* SnSi3O8 [Immm], (001) biaxial strain, ε = -2%: rigid-ion Morse (force field) volume per atom 9.0 Å3/atom